Relaxed structures from a DFT study of Sn on Mg's site in MgZn7Se8 (F-43m)

They can include metastable forms and reference structures, such as a clean host or a free molecule. Learned potentials proposed many of the starting structures, and made any amorphous part.

A periodic cell (Mg3Se32SnZn28, charge +2), relaxed in r2SCAN:
64
Lattice="0 11.4043 0 -11.4043 0 0 0 0 11.4043" pbc="T T T"
Sn -0.006 11.395 0.002
Zn -2.897 2.897 0.065
Zn -8.504 8.505 0.064
Se -4.288 1.427 1.424
Se -1.427 4.293 1.423
Se -9.974 7.114 1.423
Se -7.109 9.976 1.423
Se -9.926 1.479 1.463
Se -7.165 4.237 1.452
Se -4.237 7.165 1.461
Se -1.483 9.918 1.483
Zn -2.908 0.064 2.906
Zn -5.706 2.861 2.858
Zn -0.074 2.894 2.896
Zn -8.544 5.693 2.857
Zn -2.863 5.703 2.862
Zn -11.334 8.499 2.904
Zn -5.702 8.537 2.861
Zn -8.506 11.338 2.892
Se -7.168 1.461 4.227
Se -9.944 4.231 4.226
Se -1.462 7.164 4.237
Se -4.24 9.936 4.239
Se -1.428 1.425 4.289
Se -4.274 4.276 4.275
Se -7.127 7.124 4.274
Se -9.974 9.978 4.287
Mg -5.701 0.008 5.699
Zn -8.54 2.862 5.69
Zn -2.86 2.861 5.709
Mg -11.393 5.701 5.698
Zn -5.701 5.7 5.7
Zn -8.539 8.543 5.704
Zn -2.861 8.538 5.7
Zn -11.403 11.403 5.702
Se -9.968 1.431 7.104
Se -7.121 4.278 7.12
Se -4.275 7.124 7.125
Se -1.424 9.975 7.108
Se -4.229 1.459 7.168
Se -1.451 4.236 7.165
Se -9.94 7.172 7.166
Se -7.163 9.947 7.164
Zn -8.505 0.068 8.504
Zn -11.328 2.895 8.506
Zn -5.694 2.86 8.539
Zn -8.537 5.708 8.537
Zn -2.858 5.692 8.541
Zn -5.703 8.542 8.54
Zn -0.064 8.503 8.503
Zn -2.893 11.335 8.504
Se -1.462 1.479 9.922
Se -4.23 4.233 9.941
Se -7.167 7.173 9.939
Se -9.922 9.937 9.922
Se -7.106 1.43 9.969
Se -9.969 4.298 9.969
Se -1.425 7.113 9.973
Se -4.286 9.977 9.974
Zn -8.504 2.897 11.33
Zn -2.9 8.5 11.335
Mg -5.7 5.703 11.392
Zn 0.001 5.7 11.402
Zn -5.701 11.403 11.402

A periodic cell (Mg3Se32SnZn28), relaxed in r2SCAN with forces of up to 0.17 eV/Å left:
64
Lattice="0 11.4043 0 -11.4043 0 0 0 0 11.4043" pbc="T T T"
Zn -2.979 2.917 0.043
Mg -5.655 5.746 0.034
Zn -0.016 5.668 0.013
Zn -8.485 8.424 0.041
Zn -5.732 11.383 0.012
Zn -8.538 2.858 0.1
Se -1.281 10.118 1.281
Se -4.317 1.421 1.441
Se -1.446 4.259 1.445
Se -9.978 7.084 1.44
Se -4.169 7.234 1.433
Se -7.144 9.956 1.446
Se -7.115 4.286 1.483
Se -9.797 1.605 1.795
Zn -2.765 0.027 2.764
Zn -2.849 5.734 2.846
Zn -11.372 8.634 2.764
Zn -5.671 8.551 2.848
Zn -5.716 2.855 2.888
Zn -8.544 5.685 2.89
Zn -0.041 2.918 2.978
Zn -8.482 11.363 2.978
Se -1.435 7.232 4.168
Se -4.168 9.963 4.168
Se -1.441 1.423 4.315
Se -7.127 1.473 4.317
Se -9.929 4.273 4.315
Se -4.27 4.301 4.269
Se -7.1 7.13 4.272
Se -9.978 9.96 4.314
Zn -2.889 2.855 5.716
Zn -5.721 5.677 5.718
Mg -0.037 5.745 5.656
Zn -8.546 8.514 5.717
Zn -2.851 8.548 5.67
Mg -5.654 11.362 5.655
Zn -0.015 11.384 5.732
Zn -8.585 2.817 5.761
Se -4.317 1.473 7.129
Se -7.147 4.256 7.146
Se -1.484 4.283 7.117
Se -9.928 7.086 7.129
Se -4.275 7.128 7.099
Se -7.117 9.918 7.117
Se -1.448 9.954 7.141
Se -10.011 1.389 7.187
Zn -0.1 2.853 8.541
Zn -2.89 5.684 8.543
Zn -0.041 8.424 8.482
Zn -5.719 8.513 8.545
Zn -8.544 11.302 8.541
Zn -2.977 11.363 8.482
Zn -5.763 2.816 8.585
Zn -8.588 5.638 8.586
Se -1.793 1.601 9.801
Se -9.8 9.609 9.799
Se -4.314 4.27 9.928
Se -7.132 7.086 9.928
Se -7.19 1.388 10.01
Se -10.013 4.207 10.012
Se -1.442 7.085 9.975
Se -4.314 9.959 9.975
Sn -11.029 0.374 11.032
Zn -2.765 8.635 11.37

A periodic cell (Mg3Se32SnZn28, charge +1, atomic moments summing to 0.7 μB), relaxed in r2SCAN:
64
Lattice="0 11.4043 0 -11.4043 0 0 0 0 11.4043" pbc="T T T"
Zn -2.903 2.897 0.034
Zn -0.001 5.698 0
Zn -8.504 8.498 0.034
Zn -5.704 11.4 0
Se -4.286 1.429 1.425
Se -1.427 4.281 1.426
Se -9.972 7.116 1.426
Se -7.119 9.974 1.426
Se -7.144 4.257 1.455
Se -4.243 7.158 1.46
Se -1.521 9.88 1.52
Se -9.857 1.544 1.56
Zn -2.89 0.039 2.889
Zn -5.704 2.86 2.857
Zn -0.035 2.897 2.902
Zn -8.54 5.696 2.858
Zn -2.856 5.702 2.855
Zn -11.362 8.512 2.889
Zn -5.699 8.544 2.856
Zn -8.504 11.366 2.901
Se -1.461 7.158 4.242
Se -4.244 9.94 4.242
Se -1.426 1.43 4.285
Se -7.15 1.468 4.251
Se -9.933 4.251 4.252
Se -4.273 4.279 4.272
Se -7.121 7.127 4.273
Se -9.971 9.975 4.285
Mg -5.693 0.005 5.692
Zn -8.548 2.853 5.705
Zn -2.858 2.861 5.705
Mg -11.396 5.709 5.692
Zn -5.702 5.699 5.701
Zn -8.54 8.542 5.704
Zn -2.858 8.543 5.697
Zn 0 11.401 5.703
Se -9.975 1.426 7.122
Se -4.253 1.468 7.149
Se -7.125 4.275 7.123
Se -1.456 4.258 7.143
Se -9.932 7.148 7.149
Se -4.273 7.127 7.12
Se -7.143 9.945 7.143
Se -1.427 9.974 7.118
Zn -8.513 0.024 8.512
Zn -11.377 2.888 8.512
Zn -5.708 2.853 8.546
Zn -8.548 5.692 8.547
Zn -2.86 5.696 8.54
Zn -5.705 8.542 8.539
Zn -0.035 8.498 8.503
Zn -2.902 11.366 8.503
Se -1.56 1.544 9.856
Se -4.254 4.251 9.932
Se -7.15 7.148 9.931
Se -9.857 9.841 9.856
Se -7.123 1.425 9.975
Se -9.976 4.278 9.975
Se -1.427 7.115 9.971
Se -4.286 9.975 9.97
Sn -11.385 0.016 11.385
Zn -8.513 2.888 11.376
Mg -5.693 5.709 11.396
Zn -2.89 8.511 11.361

A periodic cell (Mg3Se32SnZn28), relaxed in r2SCAN with forces of up to 0.22 eV/Å left:
64
Lattice="0 11.4043 0 -11.4043 0 0 0 0 11.4043" pbc="T T T"
Mg -5.661 5.716 0.036
Zn -0.028 5.663 0.04
Zn -5.718 11.355 0.037
Zn -2.963 2.841 0.098
Zn -8.514 2.879 0.116
Zn -8.526 8.418 0.101
Zn -2.754 8.628 0.089
Se -1.271 10.116 1.274
Se -4.316 1.364 1.485
Se -1.467 4.241 1.467
Se -7.118 4.272 1.517
Se -10.017 7.071 1.484
Se -4.204 7.189 1.475
Se -7.15 9.932 1.467
Se -9.865 1.518 1.723
Zn -0.085 8.634 2.761
Zn -2.751 11.308 2.765
Zn -5.716 2.811 2.9
Zn -8.582 5.668 2.908
Zn -2.881 5.697 2.887
Zn -5.699 8.514 2.886
Zn -0.096 2.852 2.967
Zn -8.539 11.3 2.975
Se -1.466 7.189 4.209
Se -4.202 9.924 4.205
Se -7.164 1.428 4.298
Se -1.476 1.372 4.33
Se -9.964 4.214 4.301
Se -4.294 4.255 4.302
Se -7.133 7.093 4.303
Se -10.019 9.908 4.327
Zn -8.582 2.801 5.746
Zn -2.897 2.812 5.73
Zn -5.731 5.655 5.738
Mg -0.032 5.719 5.673
Zn -8.582 8.488 5.728
Zn -2.883 8.512 5.698
Mg -5.667 11.355 5.673
Zn -0.032 11.352 5.731
Se -1.504 4.266 7.129
Se -4.295 7.092 7.139
Se -7.119 9.876 7.125
Se -10.012 1.368 7.16
Se -4.29 1.423 7.177
Se -7.153 4.228 7.163
Se -9.963 7.09 7.175
Se -1.466 9.925 7.152
Zn -0.104 2.868 8.519
Zn -0.102 8.414 8.532
Zn -8.513 11.277 8.518
Zn -2.966 11.295 8.545
Zn -5.74 2.797 8.59
Zn -8.585 5.64 8.589
Zn -2.9 5.665 8.584
Zn -5.722 8.487 8.586
Se -1.711 1.514 9.874
Se -9.864 9.65 9.868
Se -7.157 1.369 10.024
Se -10.016 4.228 10.02
Se -4.289 4.21 9.967
Se -7.168 7.088 9.966
Se -1.477 7.064 10.025
Se -4.316 9.906 10.025
Sn -10.639 0.736 10.652

A periodic cell (Mg7Se64SnZn56, charge +2), relaxed in r2SCAN:
128
Lattice="-11.4043 0 11.4043 0 11.4043 11.4043 -11.4043 11.4043 0" pbc="T T T"
Mg -5.703 5.701 0.004
Zn -2.912 2.912 0.08
Zn -8.495 8.497 0.083
Zn -2.911 0.082 2.909
Zn -5.724 2.871 2.872
Zn -0.084 2.911 2.912
Zn -8.531 5.68 2.872
Zn -2.872 5.726 2.871
Zn -11.32 8.496 2.91
Zn -5.678 8.533 2.871
Zn -8.493 11.323 2.91
Se -4.276 4.276 4.276
Se -7.125 7.126 4.278
Se -9.974 9.976 4.301
Se -12.832 12.83 4.299
Mg -5.702 0 5.702
Zn -8.53 2.872 5.679
Zn -2.873 2.872 5.725
Mg -11.398 5.701 5.701
Zn -5.701 5.703 5.701
Mg -0.003 5.7 5.703
Zn -8.533 8.532 5.725
Zn -2.871 8.532 5.678
Zn -14.249 8.561 5.716
Zn -11.405 11.404 5.741
Mg -5.701 11.396 5.701
Zn -8.56 14.251 5.718
Se -7.125 4.277 7.126
Se -4.277 7.126 7.126
Se -12.832 9.976 7.136
Se -9.977 12.83 7.136
Se -9.951 7.16 7.161
Se -7.161 9.95 7.162
Se -15.649 12.856 7.16
Se -12.858 15.646 7.161
Zn -8.495 0.081 8.494
Zn -11.323 2.912 8.492
Zn -5.68 2.872 8.531
Zn -8.531 5.726 8.532
Zn -2.872 5.68 8.532
Zn -5.725 8.533 8.534
Zn -0.083 8.496 8.495
Zn -2.91 11.322 8.491
Zn -14.249 5.72 8.558
Zn -17.093 8.562 8.559
Zn -11.397 8.56 8.557
Zn -14.251 11.414 8.557
Zn -8.558 11.398 8.558
Zn -11.413 14.252 8.559
Zn -5.719 14.251 8.559
Zn -8.561 17.094 8.56
Se -9.945 9.945 9.945
Se -12.861 12.861 9.947
Se -15.647 15.646 9.95
Se -9.977 4.297 9.977
Se -12.831 7.135 9.976
Se -7.16 7.159 9.953
Se -15.673 9.977 9.976
Se -4.298 9.976 9.975
Se -18.51 12.831 9.977
Se -7.136 12.83 9.977
Se -9.977 15.672 9.978
Se -12.832 18.507 9.976
Zn -8.493 2.912 11.323
Zn -2.908 8.496 11.321
Sn -11.406 0.004 11.403
Zn -11.404 5.742 11.404
Mg -5.7 5.701 11.4
Zn -14.251 8.561 11.41
Zn -8.557 8.559 11.397
Zn -17.068 11.406 11.404
Mg -11.403 11.402 11.404
Zn -5.74 11.404 11.404
Zn -14.249 14.252 11.396
Zn -8.559 14.252 11.412
Zn -11.404 17.07 11.405
Se -12.831 4.296 12.83
Se -9.976 7.135 12.831
Se -18.508 9.976 12.833
Se -7.135 9.976 12.832
Se -15.672 12.832 12.831
Se -4.298 12.831 12.83
Se -12.831 15.672 12.832
Se -9.974 18.507 12.833
Se -15.647 7.16 12.855
Se -12.863 9.945 12.863
Se -21.333 12.875 12.88
Se -9.946 12.861 12.862
Se -18.573 15.639 12.868
Se -7.16 15.646 12.858
Se -15.636 18.575 12.865
Se -12.873 21.333 12.876
Zn -8.559 5.719 14.249
Zn -5.716 8.56 14.248
Zn -14.249 11.4 14.249
Zn -17.09 14.252 14.248
Zn -11.396 14.252 14.249
Zn -14.248 17.094 14.248
Zn -11.411 8.56 14.25
Zn -8.557 11.414 14.25
Se -12.855 7.16 15.647
Se -15.645 9.95 15.645
Se -18.572 12.867 15.639
Se -7.159 12.855 15.649
Se -21.345 15.638 15.638
Se -9.949 15.645 15.647
Se -12.864 18.575 15.637
Se -15.637 21.345 15.637
Se -9.976 9.977 15.672
Se -12.83 12.832 15.672
Se -15.678 15.68 15.678
Se -18.533 18.533 15.68
Zn -8.559 8.562 17.092
Zn -11.404 11.406 17.067
Zn -14.248 14.252 17.089
Zn -17.107 17.108 17.106
Se -12.832 9.975 18.508
Se -9.977 12.831 18.51
Se -18.534 15.68 18.534
Se -15.68 18.534 18.533
Se -15.639 12.867 18.572
Se -12.867 15.64 18.572
Se -21.348 18.575 18.575
Se -18.575 21.345 18.575
Se -12.879 12.876 21.331
Se -15.639 15.639 21.344
Se -18.575 18.575 21.348
Se -21.338 21.335 21.339

A periodic cell (Mg7Se64SnZn56), relaxed in r2SCAN:
128
Lattice="-11.4043 0 11.4043 0 11.4043 11.4043 -11.4043 11.4043 0" pbc="T T T"
Zn -2.971 2.934 0.047
Mg -5.715 5.683 0.045
Zn -2.775 0.038 2.775
Zn -11.371 8.629 2.776
Zn -2.883 5.703 2.883
Zn -5.714 8.53 2.878
Zn -0.045 2.936 2.975
Zn -8.488 11.375 2.954
Se -4.306 4.258 4.306
Se -7.147 7.101 4.305
Se -9.973 9.965 4.31
Se -12.849 12.836 4.317
Zn -5.738 5.671 5.737
Mg -0.044 5.684 5.717
Zn -8.571 8.518 5.737
Zn -2.879 8.529 5.712
Zn -14.232 8.576 5.669
Zn -11.402 11.408 5.72
Mg -5.715 11.36 5.718
Zn -14.3 14.24 5.741
Se -4.305 7.1 7.147
Se -12.831 9.977 7.139
Se -9.975 12.834 7.133
Se -7.163 4.241 7.164
Se -9.963 7.132 7.191
Se -7.18 9.921 7.181
Se -15.679 12.843 7.194
Se -12.89 15.628 7.181
Zn -14.261 5.722 8.543
Zn -0.036 8.434 8.473
Zn -17.091 8.547 8.545
Zn -2.952 11.373 8.487
Zn -8.592 5.66 8.592
Zn -5.737 8.517 8.571
Zn -11.411 8.551 8.565
Zn -14.258 11.401 8.568
Zn -8.56 11.406 8.56
Zn -17.156 14.217 8.593
Zn -11.407 14.253 8.561
Zn -14.297 17.074 8.57
Se -10.014 4.22 10.014
Se -12.836 7.124 9.992
Se -7.189 7.131 9.964
Se -9.951 9.944 9.952
Se -15.686 9.972 9.991
Se -4.309 9.965 9.972
Se -18.595 12.791 10.015
Se -7.131 12.834 9.975
Se -12.861 12.856 9.954
Se -15.676 15.614 9.962
Se -9.974 15.678 9.975
Se -12.846 18.494 9.971
Sn -11.064 0.326 11.068
Zn -11.422 5.691 11.423
Zn -14.268 8.546 11.417
Zn -8.565 8.551 11.411
Zn -2.774 8.631 11.37
Zn -17.121 11.391 11.42
Mg -11.412 11.392 11.414
Zn -5.719 11.408 11.402
Zn -14.257 14.244 11.411
Zn -8.56 14.253 11.406
Mg -17.059 17.149 11.413
Zn -11.402 17.094 11.402
Zn -8.476 19.842 11.439
Zn -19.942 14.277 11.491
Se -12.708 21.504 12.71
Se -9.991 7.124 12.837
Se -7.138 9.977 12.832
Se -15.686 12.817 12.836
Se -4.316 12.835 12.849
Se -12.83 15.671 12.831
Se -9.971 18.495 12.846
Se -15.582 18.629 12.828
Se -12.863 4.28 12.865
Se -15.661 7.154 12.884
Se -12.873 9.936 12.874
Se -18.54 9.951 12.856
Se -9.952 12.856 12.862
Se -7.181 15.627 12.891
Se -18.514 15.698 12.878
Se -21.218 13.022 13.178
Zn -5.668 8.577 14.232
Zn -14.233 17.14 14.233
Zn -8.543 5.722 14.261
Zn -11.417 8.545 14.268
Zn -14.266 11.395 14.266
Zn -8.567 11.4 14.259
Zn -11.411 14.245 14.257
Zn -5.741 14.239 14.3
Zn -17.092 14.266 14.263
Zn -8.57 17.074 14.296
Se -12.827 18.628 15.584
Se -15.58 21.383 15.581
Se -12.884 7.153 15.661
Se -15.656 9.924 15.656
Se -9.99 9.972 15.686
Se -12.835 12.817 15.686
Se -7.192 12.842 15.68
Se -18.512 12.876 15.696
Se -9.962 15.614 15.676
Se -21.328 15.703 15.701
Se -15.655 15.709 15.656
Se -18.5 18.556 15.656
Zn -8.543 8.548 17.09
Zn -11.421 11.39 17.12
Zn -19.947 14.263 17.115
Zn -14.261 14.267 17.092
Zn -17.087 17.126 17.088
Mg -11.411 17.148 17.062
Mg -17.06 22.796 17.062
Zn -8.593 14.217 17.154
Se -12.856 9.949 18.538
Se -15.693 12.877 18.514
Se -18.514 15.693 18.516
Se -12.877 15.697 18.516
Se -21.33 18.508 18.506
Se -15.655 18.556 18.502
Se -18.512 21.333 18.514
Se -10.014 12.792 18.594
Zn -17.113 14.263 19.948
Zn -11.49 14.275 19.943
Zn -19.947 17.1 19.948
Zn -19.94 22.719 19.939
Se -13.173 13.018 21.22
Se -21.195 21.016 21.192
Se -15.697 15.701 21.33
Se -18.506 18.508 21.333

A periodic cell (Mg7Se64SnZn56, charge +1, atomic moments summing to 0.7 μB), relaxed in r2SCAN:
128
Lattice="-11.4043 0 11.4043 0 11.4043 11.4043 -11.4043 11.4043 0" pbc="T T T"
Zn -2.906 2.906 0.038
Mg -5.702 5.7 0.01
Zn -8.501 8.501 0.037
Zn -2.898 0.043 2.898
Zn -5.717 2.861 2.863
Zn -0.039 2.906 2.905
Zn -8.545 5.69 2.862
Zn -2.862 5.716 2.862
Zn -11.364 8.511 2.895
Zn -5.691 8.543 2.861
Zn -8.503 11.367 2.902
Se -4.277 4.274 4.277
Se -7.128 7.125 4.278
Se -9.976 9.976 4.286
Se -12.831 12.832 4.286
Mg -5.699 0.006 5.7
Zn -8.548 2.856 5.695
Zn -2.863 2.861 5.717
Mg -11.394 5.702 5.699
Zn -5.706 5.699 5.705
Mg -0.009 5.7 5.702
Zn -8.545 8.543 5.716
Zn -2.862 8.543 5.69
Zn -14.252 8.558 5.708
Zn -11.404 11.406 5.721
Mg -5.702 11.391 5.702
Zn -8.553 14.256 5.712
Se -7.132 4.271 7.132
Se -4.278 7.125 7.128
Se -12.831 9.977 7.131
Se -9.977 12.831 7.13
Se -9.948 7.159 7.164
Se -7.164 9.946 7.163
Se -15.649 12.859 7.164
Se -12.862 15.645 7.163
Zn -8.503 0.033 8.502
Zn -11.371 2.901 8.504
Zn -5.696 2.856 8.548
Zn -8.549 5.71 8.549
Zn -2.862 5.69 8.544
Zn -5.717 8.542 8.545
Zn -0.038 8.501 8.5
Zn -2.903 11.366 8.502
Zn -14.253 5.718 8.551
Zn -17.095 8.557 8.552
Zn -11.402 8.558 8.555
Zn -14.253 11.409 8.556
Zn -8.557 11.404 8.556
Zn -11.408 14.254 8.557
Zn -5.713 14.256 8.553
Zn -8.554 17.099 8.553
Se -7.163 7.159 9.949
Se -9.945 9.945 9.945
Se -12.861 12.861 9.947
Se -15.647 15.642 9.947
Se -9.982 4.279 9.982
Se -12.83 7.13 9.978
Se -15.678 9.977 9.978
Se -4.286 9.976 9.976
Se -18.529 12.825 9.982
Se -7.13 12.831 9.977
Se -9.977 15.678 9.977
Se -12.831 18.522 9.976
Sn -11.393 0.005 11.395
Zn -8.504 2.902 11.371
Zn -11.407 5.721 11.406
Mg -5.699 5.702 11.395
Zn -2.896 8.51 11.364
Zn -14.253 8.558 11.406
Zn -8.556 8.557 11.401
Zn -17.09 11.404 11.406
Mg -11.404 11.402 11.405
Zn -5.721 11.406 11.404
Zn -14.252 14.253 11.401
Zn -8.557 14.254 11.407
Zn -11.404 17.09 11.404
Se -12.833 4.283 12.833
Se -9.978 7.13 12.83
Se -18.525 9.974 12.833
Se -7.131 9.977 12.831
Se -15.678 12.83 12.83
Se -4.286 12.832 12.831
Se -12.831 15.677 12.831
Se -9.976 18.522 12.831
Se -15.647 7.161 12.86
Se -12.863 9.945 12.863
Se -9.946 12.861 12.861
Se -7.163 15.645 12.862
Se -18.553 15.66 12.871
Se -15.654 18.558 12.866
Se -12.943 21.273 12.942
Se -21.264 12.952 12.955
Zn -8.552 5.717 14.252
Zn -11.407 8.558 14.253
Zn -5.709 8.558 14.252
Zn -14.252 11.403 14.251
Zn -8.556 11.409 14.252
Zn -17.094 14.258 14.252
Zn -11.402 14.254 14.251
Zn -14.252 17.102 14.252
Se -12.86 7.161 15.647
Se -15.645 9.946 15.645
Se -7.163 12.859 15.65
Se -9.947 15.643 15.647
Se -9.978 9.977 15.677
Se -12.83 12.83 15.677
Se -18.551 12.87 15.658
Se -21.339 15.661 15.658
Se -15.678 15.683 15.678
Se -18.529 18.534 15.678
Se -12.865 18.558 15.655
Se -15.653 21.344 15.653
Zn -8.552 8.557 17.094
Zn -11.407 11.403 17.089
Zn -14.253 14.258 17.093
Zn -17.105 17.11 17.104
Se -12.833 9.974 18.525
Se -9.982 12.825 18.529
Se -18.531 15.681 18.531
Se -15.678 18.534 18.529
Se -15.658 12.871 18.551
Se -12.871 15.659 18.553
Se -21.341 18.553 18.55
Se -18.552 21.341 18.552
Se -12.954 12.95 21.265
Se -15.658 15.661 21.338
Se -18.55 18.553 21.341
Se -21.258 21.254 21.256

A periodic cell (Mg7Se64SnZn56), relaxed in r2SCAN:
128
Lattice="-11.4043 0 11.4043 0 11.4043 11.4043 -11.4043 11.4043 0" pbc="T T T"
Zn -2.946 2.892 0.063
Zn -8.507 8.449 0.056
Zn -2.867 5.697 2.866
Zn -5.706 8.536 2.865
Zn -8.511 11.345 2.941
Zn -0.061 2.893 2.95
Se -4.287 4.26 4.288
Se -7.135 7.109 4.289
Se -9.986 9.95 4.295
Se -12.854 12.812 4.297
Zn -5.715 5.683 5.715
Zn -8.564 8.534 5.716
Zn -2.866 8.536 5.705
Zn -14.24 8.567 5.673
Zn -11.398 11.405 5.706
Mg -5.709 11.38 5.713
Zn -14.271 14.239 5.717
Zn -8.55 14.252 5.711
Mg -11.421 17.091 5.707
Se -7.143 4.252 7.145
Se -4.287 7.108 7.136
Se -12.828 9.974 7.133
Se -9.975 12.827 7.135
Se -9.955 7.144 7.176
Se -7.169 9.927 7.171
Se -15.66 12.848 7.176
Se -12.875 15.634 7.168
Zn -14.266 5.717 8.549
Zn -2.94 11.342 8.513
Zn -11.461 19.851 8.507
Zn -8.566 5.688 8.566
Zn -17.087 8.539 8.552
Zn -11.409 8.55 8.558
Zn -5.715 8.533 8.565
Zn -14.254 11.398 8.559
Zn -8.556 11.397 8.557
Zn -17.115 14.237 8.569
Zn -11.407 14.25 8.557
Zn -5.71 14.252 8.551
Zn -14.269 17.088 8.564
Zn -8.55 17.094 8.551
Se -9.997 4.257 9.999
Se -12.837 7.121 9.986
Se -7.175 7.142 9.956
Se -9.949 9.937 9.95
Se -4.293 9.948 9.988
Se -15.68 9.966 9.986
Se -18.544 12.806 9.999
Se -7.133 12.826 9.977
Se -12.864 12.856 9.952
Se -15.658 15.628 9.955
Se -9.974 15.67 9.976
Se -12.855 18.507 9.993
Sn -10.619 0.768 10.623
Zn -11.414 5.704 11.414
Zn -14.26 8.546 11.414
Zn -8.557 8.549 11.41
Zn -17.099 11.392 11.415
Mg -11.407 11.396 11.409
Zn -5.705 11.404 11.399
Zn -14.254 14.25 11.411
Zn -8.555 14.25 11.408
Zn -11.398 17.101 11.4
Mg -5.705 17.089 11.421
Mg -17.051 17.155 11.406
Zn -19.906 14.307 11.486
Zn -14.139 20.073 11.459
Se -12.644 21.562 12.647
Se -12.841 4.269 12.845
Se -9.985 7.121 12.838
Se -18.536 9.96 12.839
Se -7.131 9.973 12.83
Se -15.681 12.82 12.839
Se -12.829 15.673 12.831
Se -15.589 18.621 12.842
Se -15.654 7.151 12.872
Se -12.868 9.936 12.869
Se -4.295 12.813 12.855
Se -9.95 12.855 12.866
Se -7.166 15.633 12.876
Se -18.507 15.7 12.883
Se -9.991 18.507 12.856
Se -21.274 12.947 13.101
Zn -11.458 20.072 14.141
Zn -14.138 22.752 14.138
Zn -14.24 17.136 14.24
Zn -17.077 19.97 14.241
Zn -8.55 5.718 14.267
Zn -11.414 8.545 14.26
Zn -14.26 11.393 14.26
Zn -8.558 11.397 14.255
Zn -11.409 14.25 14.256
Zn -5.715 14.238 14.271
Zn -17.089 14.255 14.268
Zn -8.562 17.089 14.269
Se -12.841 18.62 15.591
Se -15.587 21.366 15.588
Se -12.872 7.15 15.654
Se -15.652 9.932 15.653
Se -9.984 9.965 15.681
Se -12.837 12.819 15.682
Se -7.175 12.847 15.661
Se -18.534 12.869 15.671
Se -9.952 15.628 15.659
Se -21.334 15.669 15.671
Se -15.666 15.697 15.667
Se -18.511 18.54 15.668
Zn -8.55 8.54 17.088
Zn -11.414 11.39 17.099
Zn -8.567 14.237 17.116
Zn -14.267 14.255 17.088
Zn -17.099 17.112 17.1
Mg -11.404 17.154 17.053
Mg -17.051 22.803 17.053
Se -12.838 9.958 18.536
Se -9.999 12.805 18.546
Se -15.667 12.869 18.537
Se -18.524 15.679 18.526
Se -12.882 15.699 18.508
Se -21.335 18.532 18.532
Se -15.666 18.541 18.512
Se -18.507 21.322 18.509
Zn -11.486 14.306 19.907
Zn -19.903 22.727 19.903
Se -13.097 12.941 21.276
Se -15.667 15.668 21.335
Se -18.531 18.533 21.338
Se -21.258 21.096 21.256

A periodic cell (Mg3Se32SnZn28), relaxed in r2SCAN:
64
Lattice="0 11.4043 0 -11.4043 0 0 0 0 11.4043" pbc="T T T"
Zn -5.683 0.016 0.013
Zn -8.669 2.737 0.017
Zn -11.39 5.723 0.013
Mg -5.751 5.654 0.034
Zn -2.922 2.979 0.077
Zn -8.428 8.486 0.073
Zn -2.881 8.525 0.095
Se -10.164 1.241 1.233
Se -7.234 4.171 1.443
Se -4.269 1.451 1.452
Se -1.412 4.318 1.453
Se -9.953 7.137 1.451
Se -4.289 7.117 1.49
Se -7.088 9.993 1.452
Se -1.549 9.856 1.724
Zn -8.674 0.014 2.734
Zn -11.391 2.731 2.734
Zn -5.738 2.851 2.861
Zn -8.555 5.667 2.86
Zn -2.852 5.711 2.887
Zn -5.697 8.553 2.887
Zn -2.898 0.064 2.958
Zn -11.341 8.507 2.958
Se -7.24 1.438 4.168
Se -9.967 4.165 4.168
Se -1.412 1.452 4.31
Se -4.295 4.28 4.277
Se -7.126 7.109 4.276
Se -1.463 7.153 4.288
Se -4.252 9.942 4.288
Se -9.954 9.994 4.311
Mg -5.744 0.037 5.645
Mg -11.369 5.661 5.645
Zn -11.401 0.006 5.729
Zn -8.567 2.838 5.67
Zn -2.848 2.886 5.711
Zn -5.69 5.716 5.723
Zn -8.517 8.557 5.71
Zn -2.824 8.581 5.745
Se -9.964 1.44 7.148
Se -4.292 1.497 7.114
Se -7.136 4.27 7.097
Se -1.459 4.302 7.135
Se -9.907 7.113 7.112
Se -4.255 7.149 7.141
Se -7.102 9.947 7.134
Se -1.398 10.007 7.18
Zn -8.447 0.047 8.507
Zn -2.89 0.1 8.534
Zn -11.358 2.957 8.508
Zn -11.305 8.514 8.533
Zn -5.709 2.887 8.556
Zn -8.518 5.698 8.556
Zn -2.83 5.737 8.573
Zn -5.667 8.576 8.572
Se -1.589 1.766 9.854
Se -4.267 4.302 9.936
Se -7.103 7.139 9.937
Se -9.641 9.818 9.851
Se -7.096 1.448 9.987
Se -9.957 4.31 9.987
Se -1.399 7.168 10.005
Se -4.238 10.007 10.005
Sn -0.617 10.79 10.762

A periodic cell (Mg3Se32SnZn28), relaxed in r2SCAN with forces of up to 0.20 eV/Å left:
64
Lattice="0 11.4043 0 -11.4043 0 0 0 0 11.4043" pbc="T T T"
Zn -8.679 8.649 0
Sn -0.509 0.536 0.502
Se -4.241 1.379 1.377
Se -1.395 4.196 1.384
Se -9.963 7.072 1.406
Se -7.09 9.93 1.403
Se -7.098 4.259 1.453
Se -4.257 7.086 1.454
Se -1.578 9.633 1.549
Se -9.6 1.546 1.611
Zn -5.664 2.809 2.817
Zn -2.823 5.628 2.814
Zn -8.52 5.675 2.844
Zn -5.695 8.496 2.836
Zn -2.878 11.298 2.846
Zn -11.301 2.837 2.87
Zn -11.355 8.421 2.897
Zn -8.408 11.305 2.931
Se -1.401 1.375 4.215
Se -4.266 4.248 4.248
Se -1.474 7.09 4.246
Se -7.09 1.451 4.269
Se -9.914 4.269 4.281
Se -7.134 7.119 4.286
Se -9.962 9.933 4.261
Se -4.287 9.901 4.264
Zn -2.828 2.813 5.644
Zn -8.521 2.826 5.696
Mg -11.371 5.742 5.734
Zn -5.707 5.667 5.677
Zn -8.566 8.528 5.735
Zn -2.874 8.491 5.676
Mg -5.751 11.34 5.741
Zn 0 11.37 5.672
Se -9.97 1.401 7.083
Se -4.283 1.459 7.076
Se -7.144 4.287 7.129
Se -1.47 4.256 7.086
Se -4.31 7.107 7.115
Se -1.431 9.927 7.069
Se -9.981 7.225 7.236
Se -7.248 9.949 7.227
Zn -11.377 2.88 8.434
Zn -2.95 11.311 8.392
Zn -5.713 2.828 8.512
Zn -2.864 5.672 8.506
Zn -5.759 8.52 8.536
Zn -8.584 5.713 8.556
Zn -0.023 8.653 8.66
Zn -8.678 11.385 8.653
Se -1.628 1.54 9.596
Se -7.107 1.399 9.946
Se -4.295 4.266 9.902
Se -1.433 7.079 9.943
Se -4.294 9.938 9.93
Se -9.976 4.233 9.958
Se -7.259 7.219 9.959
Se -10.174 10.153 10.155
Zn -2.883 2.84 11.294
Zn -2.932 8.431 11.321
Zn -8.446 2.886 11.357
Mg -5.75 5.743 11.351
Zn -0.008 5.664 11.383
Zn -5.698 11.373 11.377
